Calculated properties

Compound & Space group & System & Method & Remark & Calculated band gap [eV] \\
\hline
TaWSSe3 & P3m1 & - & revPBE & - & 0.00 \\
Zr$_2$VWTe$_8$ & - & isolated sheet & r2SCAN & not the ground state & 0.00 \\